Calculated properties

Formula & Space group & Functional & Electron effective mass [electron masses] \\
\hline
C₃₄H₃₈N₄O₂ & P-1 & r2SCAN+rVV10 & 7.00 \\